low-cristobalite SiO₂(101) (single-silanol coverage: 4.9 nm⁻²), band of the symmetric C-H stretch of CH3 bonded to Ga (2 modes per cell) at the reacting site after the step O-H* + GaMe3 → O-GaMe2* + CH4, simulation cell of 1.6 nm²; DFT-PBEsol (remark: not checked against measurements; the product may have lower forms); infrared intensity (per cell, field normal to the surface): 1.9 km/mol
Si(100)-(2×1):H with one H bonded to each Si of every dimer, band of the C-C stretch of CH3 bonded to C (mixed with the rock of CH3 bonded to N; rock of CH3 bonded to C; one mode per cell) at the reacting site after the step Si-H* + Hf(NEtMe)4 → Si-NEtMe* + HfH(NEtMe)3, simulation cell of 1.2 nm²; DFT-PBEsol (remark: not checked against measurements; the product may have lower forms); infrared intensity (per cell, field normal to the surface): 9.8 km/mol